Calculated properties

With harmonic transition-state theory on RPBE//rev-vdW-DF2, we obtain for the reaction Rh(Cp)* → Rh(cyclo[CCHCHCHCH])* + H* on Rh(111) a decadic logarithm of the forward rate coefficient in s⁻¹ at 200 °C of -1.3, a decadic logarithm of the forward rate coefficient in s⁻¹ at 300 °C of 1.2, a decadic logarithm of the forward rate coefficient in s⁻¹ at 400 °C of 2.9 and a log10 of the reverse reaction rate per site in s⁻¹ at unit coverages and 300 °C of 6.9.

With harmonic transition-state theory on rev-vdW-DF2, we obtain for the reaction MoCp(CO)2(NO)* + O* → Mo(cyclo[CCHCHCHCH])(CO)2(NO)* + OH* on Mo(111) (remark: this method missed its lab check on barriers; further bonds break past the saddle) a log10 of the forward rate constant in site⁻¹ s⁻¹ at 200 °C and unit coverages of 1.4, a log10 of the forward rate constant in site⁻¹ s⁻¹ at 300 °C and unit coverages of 3.4, a log10 of the forward rate constant in site⁻¹ s⁻¹ at 400 °C and unit coverages of 4.8 and a log10 of the reverse reaction rate per site in s⁻¹ at unit coverages and 300 °C of 12.4.

With harmonic transition-state theory on optB88-vdW//rev-vdW-DF2, we obtain for the reaction Al(CH3)2I* → Al(CH3)I* + CH3* on Cu(111) (remark: the same calculation in rev-vdW-DF2 missed its lab check on barriers) a decadic logarithm of the forward rate coefficient in s⁻¹ at 200 °C of 4.5, a decadic logarithm of the forward rate coefficient in s⁻¹ at 300 °C of 5.8, a decadic logarithm of the forward rate coefficient in s⁻¹ at 400 °C of 6.7 and a log10 of the fraction of gas-phase collisions with the surface that lead to reaction at 300 °C of 0.0.

With harmonic transition-state theory on optB88-vdW//rev-vdW-DF2, we obtain for the reaction Cu(acac)2* → Cu(acac)* + acac* on Al-terminated θ-CuAl2(001) precovered with 15.9 Al per nm² (1.83 nm² cell, acac: acetylacetonate) (remark: the same calculation in rev-vdW-DF2 missed its lab check on clean surfaces' barriers; a bond is so stretched that an adsorbate may be little more than its pieces; an adsorbed state may be short-lived; it may split as it lands; the saddle is mainly another motion than the bond's breaking; may be too fast, as any rise to the separated fragments isn't counted) a decadic logarithm of the forward rate coefficient in s⁻¹ at 200 °C of 12.3, a decadic logarithm of the forward rate coefficient in s⁻¹ at 300 °C of 12.3 and a decadic logarithm of the forward rate coefficient in s⁻¹ at 400 °C of 12.3.

Calculations on the elementary step WOCl$_{4}$* + SiH$_{3}$* → WOCl$_{3}$* + SiH$_{3}$Cl* on Si-terminated tetragonal WSi$_{2}$(112) with harmonic transition-state theory on optB88-vdW//rev-vdW-DF2 (remark: the same calculation in rev-vdW-DF2 missed its lab check on barriers; further bonds break past the saddle) yield a log10 of the forward rate constant in site⁻¹ s⁻¹ at 200 °C and unit coverages of -0.6, a log10 of the forward rate constant in site⁻¹ s⁻¹ at 300 °C and unit coverages of 1.5 and a log10 of the forward rate constant in site⁻¹ s⁻¹ at 400 °C and unit coverages of 3.0.

With harmonic transition-state theory on optB88-vdW//rev-vdW-DF2, we obtain for the reaction SiH* → H* + Si* on Ir(211) (remark: the same calculation in rev-vdW-DF2 missed its lab check on barriers) a decadic logarithm of the forward rate coefficient in s⁻¹ at 200 °C of 10.4, a decadic logarithm of the forward rate coefficient in s⁻¹ at 300 °C of 10.9, a decadic logarithm of the forward rate coefficient in s⁻¹ at 400 °C of 11.2 and a log10 of the reverse reaction rate per site in s⁻¹ at unit coverages and 300 °C of 7.8.

Calculations on the reaction Me-amd* + CH3OH* → HMe-amd* + CH3O* on Ru(0001) (HMe-amd: N,N'-dimethylacetamidine, Me-amd: N,N'-dimethylacetamidinate) with harmonic transition-state theory on optB88-vdW//rev-vdW-DF2 (remark: the same calculation in rev-vdW-DF2 missed its lab check on barriers) yield a log10 of the forward rate constant in site⁻¹ s⁻¹ at 200 °C and unit coverages of 10.9, a log10 of the forward rate constant in site⁻¹ s⁻¹ at 300 °C and unit coverages of 10.9, a log10 of the forward rate constant in site⁻¹ s⁻¹ at 400 °C and unit coverages of 10.9 and a log10 of the reverse reaction rate per site in s⁻¹ at unit coverages and 300 °C of 10.4.

Calculations on the surface reaction Al(C$_{2}$H$_{5}$)$_{3}$Br* + TiBr$_{3}$* → Al(C$_{2}$H$_{5}$)$_{2}$Br* + Ti(C$_{2}$H$_{5}$)Br$_{3}$* on the Al-terminated γ-TiAl(110) surface with harmonic transition-state theory on optB88-vdW//rev-vdW-DF2 (remark: the same calculation in rev-vdW-DF2 missed its lab check on barriers) yield a log10 of the forward rate constant in site⁻¹ s⁻¹ at 200 °C and unit coverages of 8.0, a log10 of the forward rate constant in site⁻¹ s⁻¹ at 300 °C and unit coverages of 8.6, a log10 of the forward rate constant in site⁻¹ s⁻¹ at 400 °C and unit coverages of 9.0 and a log10 of the reverse reaction rate per site in s⁻¹ at unit coverages and 300 °C of 5.2.

With harmonic transition-state theory on optB88-vdW//rev-vdW-DF2, we obtain for the splitting of adsorbed SiBrCl$_{2}$ into adsorbed SiCl$_{2}$ and one bromine adatom on the silicon-terminated (10-11) plane of hexagonal MoSi$_{2}$ (remark: the same calculation in rev-vdW-DF2 missed its lab check on barriers; the surface itself rearranges) a decadic logarithm of the forward rate coefficient in s⁻¹ at 200 °C of 11.4, a decadic logarithm of the forward rate coefficient in s⁻¹ at 300 °C of 11.7, a decadic logarithm of the forward rate coefficient in s⁻¹ at 400 °C of 11.9 and a log10 of the reverse reaction rate per site in s⁻¹ at unit coverages and 300 °C of 4.0.

With harmonic transition-state theory on RPBE//rev-vdW-DF2, we obtain for the reaction Hf(NH3)CpCl2* → Hf(NH3)CpCl* + Cl* on Hf/N-terminated HfN(100) (remark: the program warned about an electronic state) a decadic logarithm of the forward rate coefficient in s⁻¹ at 200 °C of 9.7, a decadic logarithm of the forward rate coefficient in s⁻¹ at 300 °C of 10.3, a decadic logarithm of the forward rate coefficient in s⁻¹ at 400 °C of 10.7 and a log10 of the reverse reaction rate per site in s⁻¹ at unit coverages and 300 °C of 6.5.

With harmonic transition-state theory on RPBE//rev-vdW-DF2, we obtain for CH$_{2}$CH_ads → CH$_{2}$_ads + CH_ads on Mo$_{2}$N(001) (β phase, Mo/N surface termination) a decadic logarithm of the forward rate coefficient in s⁻¹ at 200 °C of 6.1, a decadic logarithm of the forward rate coefficient in s⁻¹ at 300 °C of 7.2, a decadic logarithm of the forward rate coefficient in s⁻¹ at 400 °C of 8.1 and a log10 of the reverse reaction rate per site in s⁻¹ at unit coverages and 300 °C of 1.9.

Calculations on the bond-breaking step that turns adsorbed AlH$_{3}$ into adsorbed AlH$_{2}$ plus hydrogen adatom on Al/Ni-terminated NiAl(110) with harmonic transition-state theory on r2SCAN+rVV10//rev-vdW-DF2 (remark: the same calculation in rev-vdW-DF2 missed its lab check on barriers) yield a decadic logarithm of the forward rate coefficient in s⁻¹ at 200 °C of 13.0, a decadic logarithm of the forward rate coefficient in s⁻¹ at 300 °C of 13.1, a decadic logarithm of the forward rate coefficient in s⁻¹ at 400 °C of 13.1, a log10 of the reverse reaction rate per site in s⁻¹ at unit coverages and 300 °C of 9.9 and a log10 of the fraction of gas-phase collisions with the surface that lead to reaction at 300 °C of 0.0.

With harmonic transition-state theory on rev-vdW-DF2, we obtain for the dissociation of SiI$_{3}$N(C(CH$_{3}$)(NCH(CH$_{3}$)$_{2}$))(CH(CH$_{3}$)$_{2}$)* into SiI$_{2}$N(C(CH$_{3}$)(NCH(CH$_{3}$)$_{2}$))(CH(CH$_{3}$)$_{2}$)* and I* on the Si-terminated CoSi$_{2}$(111) surface (remark: this method missed its lab check on barriers; a lower, chelated state may have been missed) a decadic logarithm of the forward rate coefficient in s⁻¹ at 200 °C of 10.1, a decadic logarithm of the forward rate coefficient in s⁻¹ at 300 °C of 10.6 and a decadic logarithm of the forward rate coefficient in s⁻¹ at 400 °C of 11.0.

Calculations on cyclo[CH(SiCl$_{3}$)CHCHCHCH]* → Cp(ads) + SiCl$_{3}$* on the Co/Si-terminated (100) surface of CoSi with harmonic transition-state theory on optB88-vdW//rev-vdW-DF2 (remark: the same calculation in rev-vdW-DF2 missed its lab check on barriers) yield a decadic logarithm of the forward rate coefficient in s⁻¹ at 200 °C of 0.1, a decadic logarithm of the forward rate coefficient in s⁻¹ at 300 °C of 2.3, a decadic logarithm of the forward rate coefficient in s⁻¹ at 400 °C of 3.9, a log10 of the reverse reaction rate per site in s⁻¹ at unit coverages and 300 °C of -5.9 and a log10 of the fraction of gas-phase collisions with the surface that lead to reaction at 300 °C of -2.8.

Calculations on the reaction H2O* + O* → 2 OH* on Si-terminated C49-TiSi2(021) (axes a < c < b) with harmonic transition-state theory on RPBE//rev-vdW-DF2 yield a log10 of the forward rate constant in site⁻¹ s⁻¹ at 200 °C and unit coverages of 10.8, a log10 of the forward rate constant in site⁻¹ s⁻¹ at 300 °C and unit coverages of 10.9, a log10 of the forward rate constant in site⁻¹ s⁻¹ at 400 °C and unit coverages of 11.0 and a log10 of the reverse reaction rate per site in s⁻¹ at unit coverages and 300 °C of 3.9.

With harmonic transition-state theory on r2SCAN+rVV10//rev-vdW-DF2, we obtain for the elementary step CHCCHCHCCH* + * → CHCCHCHC* + CH* on W(110) (remark: the same calculation in rev-vdW-DF2 missed its lab check on barriers) a decadic logarithm of the forward rate coefficient in s⁻¹ at 200 °C of 3.1, a decadic logarithm of the forward rate coefficient in s⁻¹ at 300 °C of 4.9, a decadic logarithm of the forward rate coefficient in s⁻¹ at 400 °C of 6.1, a log10 of the reverse reaction rate per site in s⁻¹ at unit coverages and 300 °C of 2.1 and a log10 of the fraction of gas-phase collisions with the surface that lead to reaction at 300 °C of 0.0.

Calculations on the elementary step Co(CH$_{2}$CCH$_{2}$)(CO)$_{3}$* + * → Co(CO)$_{3}$* + CH$_{2}$CCH$_{2}$* on Co(0001) with harmonic transition-state theory on optB88-vdW//rev-vdW-DF2 (remark: the same calculation in rev-vdW-DF2 missed its lab check on barriers) yield a decadic logarithm of the forward rate coefficient in s⁻¹ at 200 °C of 9.2, a decadic logarithm of the forward rate coefficient in s⁻¹ at 300 °C of 9.9 and a decadic logarithm of the forward rate coefficient in s⁻¹ at 400 °C of 10.4.